First-principles data

ωB97X-D3(BJ) run on gaseous Pt(CO)3(CNMe), name: tricarbonyl(methyl isocyanide)platinum finished: net Hirshfeld charge on the Pt atom = 0.11 e, charge per CO ligand (Hirshfeld) = -0.08 e, Hirshfeld charge on MeNC = 0.12 e